Simulation summary

When Sc2ZnB6 in Pmma (spin-orbit: if heavy) is calculated with r2SCAN meta-GGA, the 300 K resistivity of 8-nm-wide square nanowires from r2SCAN, corrected for spin-orbit interaction where applicable is 17.5 micro-ohm cm.
When PtN2 in Pa-3 is calculated with HSE06 hybrid DFT, the calculated bandgap is 2.7 eV.